formula  space group  functional  effective hole mass mh parallel to [101] [mₑ]  effective hole mass mh parallel to [10−1] [mₑ]  hole effective mass along b [mₑ]
LiCuF5  C2/c, No. 15  r2SCAN  0.24  30  37